Simulation summary

3C-SiC (F-43m), Zr on Si's site, neutral, 1e20 defects/cm³
functional: HSE06 (partly with r²SCAN force constants) + T-matrix and Boltzmann transport
remark: the same calculation in r2SCAN missed its lab check; may not be converged in the phonon mesh; from a small supercell, whose images affect the defect strongly
lattice thermal conductivity at 300 K (with only the defect's mass change): 243 W/(m K)
lattice thermal conductivity at 300 K (with only the defect's force-constant change): 285 W/(m K)

α-gallium oxide, Hf_Ga center, charge +1, no free-carrier scattering, 1e20 defects/cm³, averaged over directions
functional: PBEsol (partly with r²SCAN force constants) + T-matrix and Boltzmann transport
remark: the same calculation in r2SCAN missed its lab check on dopants that give free carriers
lattice thermal conductivity at 300 K (with only the defect's mass change): 13.3 W/(m K)

cubic aluminum phosphide, As_Al center, charge +2, no free-carrier scattering, 1e20 defects/cm³
functional: HSE06 (partly with r²SCAN force constants) + T-matrix and Boltzmann transport
remark: the same calculation in r2SCAN missed its lab check on dopants that give free carriers; the defect's scattering is probably a little low
lattice thermal conductivity at 300 K (with only the defect's force-constant change): 82.2 W/(m K)

bixbyite indium oxide (Ia3̄, cubic), H_O center, charge +1, no free-carrier scattering
functional: HSE06 (partly with r²SCAN force constants) + T-matrix and Boltzmann transport
remark: the same calculation in r2SCAN missed its lab check on dopants that give free carriers; the defect's scattering is probably a little low; rough, as an atom is too loosely held to be harmonic
lattice thermal conductivity at 300 K (1e17 defects/cm³): 12.8 W/(m K)
lattice thermal conductivity at 300 K (1e18 defects/cm³): 12.7 W/(m K)
lattice thermal conductivity at 300 K (1e19 defects/cm³): 12.3 W/(m K)
lattice thermal conductivity at 300 K (1e20 defects/cm³): 9.92 W/(m K)
lattice thermal conductivity at 300 K (1e21 defects/cm³): 5.49 W/(m K)